Simulation summary

* rhombohedral ordered Sn<sub>0.25</sub>Ge<sub>0.75</sub>Te in R3m, #160, neutral Te-on-Ge antisite, cell size N<sub>atoms</sub> = 32: r2SCAN calculated E<sub>gap</sub> (HOMO-LUMO) 0.000 eV
* Mn5Ge in Cmmm, (100) surface, 3.7 Å film: optB86b-vdW+SOC (remark: doubtful) workfunction 4.84 eV
* tetragonal Sc<sub>3</sub>Co<sub>2</sub>Pd in P4/mmm, #123, (110) slab, d<sub>slab</sub> = 8.9 Å: HSE06 (remark: doubtful: it includes the strain energy of another functional's geometry) γ<sub>surf</sub> 1.62 J/m2
* SrPdGa2 in R-3m: mBEEF calculated band gap E<sub>g</sub> 0.00 eV
* Pb5CdS6 in P-3m1: PBEsol cell volume per atom 24.6 A^3/atom
* trigonal Sr<sub>3</sub>Fe<sub>2</sub>GaO<sub>9</sub> in P-3m1, #164, neutral Sr-site vacancy (site 1 of 2), vs. pure elements, 45 atoms/cell: PBEsol ΔE<sub>f</sub> 8.17 eV
* MoRh3Al2 in P4/mmm, Cu substituting for Rh (13-fold site), 1 in 12: HSE06 electronic DOS in a window of about ±0.4 eV centered on the Fermi energy 0.303 states/eV per atom
* tetragonal LaTaGe in P4/nmm, #129: MACE-MPA-0 (machine-learned potential) cell volume per atom 23.4 A^3/atom
* NiAs-type SnCu: HSEsol electronic DOS in a window of about ±0.4 eV centered on the Fermi energy 0.274 states/eV per atom
* orthorhombic WHg<sub>2</sub>TlF<sub>6</sub> in Immm, #71, Cl atom occupying a F lattice site (site 1 of 2), substitution level 1/18: r2SCAN lattice constant a 5.928 Å, unit-cell parameter b 7.537 Å, lattice constant c 10.12 Å, d<sub>avg</sub> (doped site to nearest atom) 2.316 Å, ΔV<sub>atom</sub>/V<sub>atom</sub> 4.019 %
* cubic ordered KI<sub>0.75</sub>Cl<sub>0.25</sub> in Pm-3m, #221: LDA electron band mass 0.33 m0
* tetragonal Fe<sub>3</sub>PtNi<sub>3</sub> in I4mm, #107: r2SCAN total magnetic moment per atom 1.63 μB per atom
* Fr4ZnP2 in R-3m, neutral P-on-Zn antisite, 28-atom cell, from the pure elements: r²SCAN+D3(BJ) (remark: doubtful: it includes the strain energy of another functional's geometry) ΔE<sub>f</sub> 1.43 eV
* tetragonal InGa<sub>2</sub>Al<sub>2</sub>N<sub>5</sub> in I4mm, #107: HSE06 formation energy per atom -0.39 eV per atom
* tetragonal CuHfP<sub>2</sub> in P4/nmm, #129, Co atom occupying a Cu lattice site, substitution level 1/8: PBEsol energy of substitution -0.84 eV
* orthorhombic ZrGa<sub>2</sub> in Cmmm, #65, (010) slab, d<sub>slab</sub> = 12.8 Å: PBEsol workfunction 3.98 eV
* cubic Cs<sub>2</sub>LiBiCl<sub>6</sub> in Fm-3m, #225, Pb atom occupying a Bi lattice site, substitution level 1/4: HSE06 calculated widest band gap in the vicinity of the Fermi level 3.614 eV, calculated E<sub>gap</sub> (HOMO-LUMO) 0.000 eV
* VWTa<sub>2</sub>S<sub>8</sub> in Pmm2, orthorhombic: r²SCAN+D3(BJ) lattice constant a 3.261 Å, unit-cell parameter b 12.22 Å, lattice constant c 5.642 Å
* monoclinic InSe<sub>2</sub> in C2/m, #12, 2D sheet, 3-layer stack: r²SCAN+D3(BJ) electron affinity 5.21 eV
* cubic YScAgZn in F-43m, #216: r2SCAN lattice constant a 6.989 Å
* cotunnite-type europium(II) chloride, (010) slab, d<sub>slab</sub> = 8.8 Å: PBEsol γ<sub>surf</sub> 0.22 J/m2
* tetragonal Y<sub>5</sub>Zn<sub>2</sub>Bi in I4/mcm, #140, Li atom occupying a Zn lattice site, substitution level 1/8: r2SCAN electronic DOS in a window of about ±0.4 eV centered on the Fermi energy 0.823 states/eV per atom
* SrNbIr in P4/nmm, (100) surface, 9.1 Å film: HSE06 electronic DOS in a window of about ±0.2 eV centered on the Fermi energy 0.818 states/eV per atom
* Ir<sub>2</sub>WMoZr<sub>2</sub>Hf<sub>2</sub> in P-4m2, tetragonal: r2SCAN cell volume per atom 17.7 A^3/atom
* Ba4PtAg2 in P-1, neutral Ag-on-Pt antisite, 35-atom cell: HSE12s electronic DOS in a window of about ±0.4 eV centered on the Fermi energy 0.577 states/eV per atom
* orthorhombic Ba<sub>3</sub>In<sub>2</sub>Ge<sub>2</sub> in Immm, #71, (100) slab, d<sub>slab</sub> = 11.2 Å: HSE06 workfunction 3.22 eV
* Zr4Ag in I4/mmm, (101) surface, 9.4 Å film: rev-vdW-DF2 workfunction 3.68 eV
* orthorhombic Ca<sub>3</sub>Zn in Pnma, #62, (100) slab, d<sub>slab</sub> = 3.9 Å: LDA electronic DOS in a window of about ±0.2 eV centered on the Fermi energy 0.733 states/eV per atom
* orthorhombic HfZr<sub>3</sub>Ti<sub>4</sub>As<sub>4</sub> in Amm2, #38: r2SCAN crystal density 7.426 g cm⁻³, average distance from each atom to its closest neighbor 2.707 Å, lattice constant a 5.334 Å, unit-cell parameter b 5.334 Å, lattice constant c 14.83 Å, average distance from Zr to its 5 nearest neighbors 2.781 Å
* tetragonal TaW<sub>2</sub>Mo<sub>2</sub>Si<sub>10</sub> in I4/mmm, #139, Sb atom occupying a Si lattice site (next to 1 Mo, 5 Si and 4 W), 5% Sb-doped: PBEsol electronic DOS in a window of about ±0.4 eV centered on the Fermi energy 0.191 states/eV per atom
* C1b MnRhSb, (110) slab, d<sub>slab</sub> = 4.2 Å: r2SCAN workfunction 4.26 eV
* orthorhombic Hf<sub>2</sub>IrPd in Cmcm, #63, (010) slab, d<sub>slab</sub> = 9.6 Å: PBEsol γ<sub>surf</sub> 2.01 J/m2